First-principles data

Within HISS, an O vacancy near the SiO2/4H-SiC(11-20) interface (2.0 Å into the amorphous SiO2 from interface 1, at a site bonded to 2 Si) (remark: one site in one model; the carrier is trapped on other atoms nearby; the same calculation in HSE06 missed its lab check) is found to have an effective correlation energy U (charge 0) of 3.56 eV.
nitrogen incorporated in place of oxygen in a low-density amorphous InGaZnO4 network (mass density 5.24 g/cm³) (at an O site originally bonded to Ga at 1.87 Å, In at 2.11 Å, In at 2.15 Å) was studied in HISS (remark: a learned potential made the glass; not checked against measurements, and a related check on crystals missed; a single hole may be bound too weakly; one site in one model), where its effective correlation energy U equals -0.23 eV.
Within r2SCAN, a Ge dangling bond (backed by three Ge) near the interface of GeO2 on Ge(001) (model 2) (0.0 Å into the Ge from interface 2) (remark: one site in one model; the same calculation in HSE06 failed its lab check on Si and SiC) is found to have an effective correlation energy U (charge 0) of 0.36 eV.
a Ga vacancy near the interface of Al2O3 on GaN(0001) (3.4 Å into the GaN from interface 1, the Ga face, (0001), of GaN against Al2O3, at a site bonded to 4 N) was studied in HSE06 (remark: one site in one model; the defect moves or rebonds away from this site; includes a wider rearrangement of the stack; this method missed its lab check), where its effective correlation energy U (charge 0) equals 0.17 eV.
a-Ga2O3 with interstitial O (at a site where it rests at charge 0 as a peroxide ion, with O bonded to Ga at 2.07 Å, Ga at 2.08 Å, and O bonded to Ga at 1.92 Å, Ga at 1.96 Å) was studied in DD-PBE0 (remark: a learned potential made the glass; not checked against measurements, and a related check on crystals missed; a single hole may be bound too weakly; one site in one model), where its effective correlation energy U equals -0.67 eV.
Within DD-PBE0, the O-site N dopant in amorphous InGaZnO (In/Ga/Zn = 1/2/1) (at an O site originally bonded to Ga at 1.82 Å, Ga at 1.85 Å, Ga at 2.09 Å) (remark: a learned potential made the glass; not checked against measurements, and a related check on crystals missed; a single hole may be bound too weakly; one site in one model; includes a lasting rearrangement of the glass) is found to have an effective correlation energy U of -0.68 eV.
interstitial H in the Si4O5N2/Si(001) interface region (2.5 Å into the Si from interface 2, bonded to 2 Si at charge +1, bonded to 1 Si at charge -1) was studied in TASK (remark: one site in one model; its depth differs with its charge; the same calculation in HSE06 missed its lab check), where its effective correlation energy U (charge 0) equals -0.22 eV.
Within HISS, interstitial O in amorphous In-Ga oxide (In:Ga = 1:2) (at a site where it rests at charge 0 as a peroxide ion, with O bonded to Ga at 1.93 Å, In at 2.58 Å, and O bonded to In at 2.09 Å, In at 2.22 Å) (remark: a learned potential made the glass; not checked against measurements, and a related check on crystals missed; a single hole may be bound too weakly; one site in one model) is found to have an effective correlation energy U of -1.30 eV.
Within r2SCAN, interstitial H near the interface of pseudomorphic Si on Si0.75Ge0.25(001) (8.2 Å into the Si0.75Ge0.25 from interface 1, bonded to 2 Si at charge +1, bonded to 1 Si at charge -1) (remark: one site in one model; the same calculation in HSE06 missed its lab check) is found to have an effective correlation energy U (charge 0) of -0.29 eV.
Within r2SCAN, O2 as a molecular interstitial in an amorphous oxide with cation composition In:Ga = 1:5 (at a site beside a void where it rests at charge 0 as a triplet O2 molecule, with O bonded to no metal, and O bonded to no metal) (remark: a learned potential made the glass; not checked against measurements, and a related check on crystals missed; one site in one model; includes a lasting rearrangement of the glass) is found to have an effective correlation energy U of 0.44 eV.
near-interfacial V_O in an amorphous SiO2/InGaZnO4 bilayer, both layers amorphous (4.2 Å into the amorphous InGaZnO4 from interface 1, at a site bonded to 1 Ga + 2 In) was studied in TASK (remark: one site in one model; a nearby site is lower; a lower state of another sort isn't counted; not converged with the cell's size; a lower structure may be missing; the same calculation in HSE06 missed its lab check), where its effective correlation energy U (charge +1) equals -0.72 eV.
Within HISS, an N vacancy near the interface of Si3N4 on polar GaN surfaces (3.7 Å into the amorphous Si3N4 from interface 1, the Ga face, (0001), of GaN against Si3N4, at a site bonded to 3 Si) (remark: one site in one model; the defect moves or rebonds away from this site; includes a wider rearrangement of the stack; not converged with the cell's size; the same calculation in HSE06 missed its lab check) is found to have an effective correlation energy U (charge 0) of -0.75 eV.
interstitial H near the interface of pseudomorphic Si0.5Ge0.5 on Si(001) (6.8 Å into the Si from interface 1, bonded to 2 Si at charge +1, bonded to 1 Si at charge -1) was studied in HISS (remark: one site in one model; the same calculation in HSE06 missed its lab check), where its effective correlation energy U (charge 0) equals -0.26 eV.
interstitial H near the pseudomorphic Al0.25Ga0.75N/GaN(0001) interface (2.5 Å into the Al0.25Ga0.75N from interface 1, the Ga face, (0001), of GaN against Al0.25Ga0.75N, bonded to 1 Ga + 1 N at charge +1, bonded to 1 Al + 2 Ga at charge -1) was studied in TASK (remark: one site in one model; its depth differs with its charge; the same calculation in HSE06 missed its lab check), where its effective correlation energy U (charge 0) equals -1.91 eV.
Within r2SCAN, interstitial-type O defect near the boundary of non-crystalline Al2O3 on non-crystalline InGaZn4O7 (0.6 Å into the amorphous InGaZn4O7 from interface 2, bonded to 1 In + 1 O + 1 Zn at charge 0, bonded to 1 Al + 2 In + 1 Zn at charge -2) (remark: one site in one model; not converged with the cell's size; the same calculation in HSE06 missed its lab check) is found to have an effective correlation energy U (charge -1) of -0.12 eV.
interstitial H near the interface of orthorhombic Hf0.5Zr0.5O2(100) on amorphous SiO2 (4.1 Å into the orthorhombic Hf0.5Zr0.5O2 from interface 1, bonded to 1 O at charge +1, bonded to 1 Hf + 1 Zr at charge -1) was studied in TASK (remark: one site in one model; the H stays a proton, with its electrons on the stack's own atoms; the same calculation in HSE06 missed its lab check), where its effective correlation energy U (charge 0) equals -2.88 eV.
an interstitial O2 molecule in a-InGaZnO of composition In:Ga:Zn = 5:1:3 (at a site beside a void where it rests at charge 0 as a triplet O2 molecule, with O bonded to Zn at 2.40 Å, In at 2.62 Å, and O bonded to no metal) was studied in DD-PBE0 (remark: a learned potential made the glass; not checked against measurements, and a related check on crystals missed; one site in one model), where its effective correlation energy U equals 0.10 eV.
an O vacancy near the interface of amorphous HfO2 on amorphous In3GaZn2O8 (0.5 Å into the amorphous In3GaZn2O8 from interface 1, at a site bonded to 1 Ga + 1 Hf + 1 Zn) was studied in r2SCAN (remark: one site in one model; a lower structure may be missing; the same calculation in HSE06 missed its lab check), where its effective correlation energy U (charge +1) equals -1.12 eV.
Within HSE06, an O vacancy near the interface of amorphous Al2O3 on amorphous SiO2 (4.1 Å into the amorphous Al2O3 from interface 2, at a site bonded to 3 Al) (remark: one site in one model; includes a wider rearrangement of the stack; the carrier is trapped on other atoms nearby; not converged with the cell's size; an unsure charge correction; a lower structure may be missing; this method missed its lab check) is found to have an effective correlation energy U (charge +1) of -0.31 eV.
O_i in a-In-Zn-O (In:Zn = 1:1) (at a site where it rests at charge 0 as a peroxide ion, with O bonded to Zn at 1.94 Å, In at 2.22 Å, Zn at 2.38 Å, and O bonded to Zn at 1.95 Å, In at 2.28 Å, Zn at 2.47 Å) was studied in HSE06 (remark: a learned potential made the glass; not checked against measurements, and a related check on crystals missed; a single hole may be bound too weakly; one site in one model), where its effective correlation energy U equals -1.01 eV.
Within HSE06 (relaxed in HSE06), O_i in a-In-Ga-O (In:Ga = 3:1) (at a site where it rests at charge 0 as a peroxide ion, with O bonded to In at 2.12 Å, In at 2.24 Å, and O bonded to In at 2.20 Å, In at 2.28 Å) (remark: a learned potential made the glass; not checked against measurements, and a related check on crystals missed; one site in one model) is found to have an effective correlation energy U of -0.80 eV.
self-trapped holes (a peroxide at charge +2) in amorphous In-Ga-Zn oxide (In:Ga:Zn = 3:1:1) (on atoms within a few Å of an O site at the top of the valence band, originally bonded to Zn at 1.88 Å, Zn at 1.97 Å, In at 2.09 Å) was studied in HSE06 (relaxed in HSE06) (remark: a learned potential made the glass; not checked against measurements, and a related check on crystals missed; one site in one model), where its effective correlation energy U equals -0.37 eV.
the N-for-O substitution in amorphous Ga-Zn oxide with 1 Ga to every 1 Zn (at an O site originally bonded to Ga at 1.79 Å, Zn at 1.90 Å, Zn at 1.95 Å) was studied in DD-PBE0 (remark: a learned potential made the glass; not checked against measurements, and a related check on crystals missed; a single hole may be bound too weakly; one site in one model; includes a lasting rearrangement of the glass), where its effective correlation energy U equals 0.46 eV.
Ga substituting for Hf near the a-HfO2/a-InGaZn4O7 interface (6.1 Å into the amorphous HfO2 from interface 1, at a site bonded to 7 O) was studied in HSE06 (remark: one site in one model; includes a wider rearrangement of the stack; this method missed its lab check), where its effective correlation energy U (charge 0) equals -0.82 eV.
Within HISS, O interstitial in amorphous In-Ga-Zn-O (In:Ga:Zn = 1:4:1) (at a site where it rests at charge 0 as a peroxide ion, with O bonded to Ga at 1.96 Å, In at 2.28 Å, and O bonded to Ga at 1.97 Å, Ga at 2.11 Å) (remark: a learned potential made the glass; not checked against measurements, and a related check on crystals missed; a single hole may be bound too weakly; one site in one model) is found to have an effective correlation energy U of -1.56 eV.
an interstitial O2 molecule in a-InGaZnO of composition In:Ga:Zn = 5:1:6 (at a site beside a void where it rests at charge 0 as a triplet O2 molecule, with O bonded to In at 2.64 Å, and O bonded to Zn at 2.29 Å, Zn at 2.38 Å) was studied in r2SCAN (remark: a learned potential made the glass; not checked against measurements, and a related check on crystals missed; one site in one model; includes a lasting rearrangement of the glass), where its effective correlation energy U equals -0.05 eV.
Within DD-PBE0, the O-site N dopant in amorphous InGaZnO (In/Ga/Zn = 2/1/1) (at an O site originally bonded to Zn at 1.97 Å, In at 2.16 Å, In at 2.18 Å, In at 2.26 Å) (remark: a learned potential made the glass; not checked against measurements, and a related check on crystals missed; a single hole may be bound too weakly; one site in one model) is found to have an effective correlation energy U of 0.07 eV.
Within TASK, a silicon vacancy near the interface between SiO2 and Si0.75Ge0.25(110) strained to the Si lattice (4.5 Å into the Si0.75Ge0.25 from interface 2, at a site bonded to 1 Ge + 3 Si) (remark: one site in one model; a broken-symmetry spin state; the same calculation in HSE06 missed its lab check) is found to have an effective correlation energy U (charge 0) of 0.75 eV.
Within r2SCAN, an O vacancy near the interface of amorphous Al2O3 on β-Ga2O3(-201) (5.4 Å into the amorphous Al2O3 from interface 2, at a site bonded to 3 Al) (remark: one site in one model; not converged with the cell's size; a lower structure may be missing; the same calculation in HSE06 missed its lab check) is found to have an effective correlation energy U (charge +1) of -0.73 eV.
Within HSE06 (relaxed in HSE06), interstitial O in amorphous In-Zn oxide (In:Zn = 1:2) (at a site where it rests at charge 0 as a peroxide ion, with O bonded to Zn at 2.04 Å, Zn at 2.05 Å, Zn at 2.11 Å, and O bonded to Zn at 2.01 Å, Zn at 2.02 Å) (remark: a learned potential made the glass; not checked against measurements, and a related check on crystals missed; one site in one model) is found to have an effective correlation energy U of -0.70 eV.
a peroxide defect (q = +2) formed by hole self-trapping in amorphous In-Zn oxide with In:Zn = 5:1 (on atoms within a few Å of an O site at the top of the valence band, originally bonded to Zn at 1.97 Å, Zn at 1.99 Å, In at 2.11 Å, In at 2.28 Å) was studied in DD-PBE0 (remark: a learned potential made the glass; not checked against measurements, and a related check on crystals missed; a single hole may be bound too weakly; one site in one model), where its effective correlation energy U equals -0.67 eV.
Within HSE06, the O-site N dopant in amorphous InGaZnO (In/Ga/Zn = 1/1/2) (mean over 4 sites with 2 Ga + 1 Zn around the replaced O) (remark: a learned potential made the glass; not checked against measurements, and a related check on crystals missed; a single hole may be bound too weakly) is found to have an effective correlation energy U of 0.18 eV.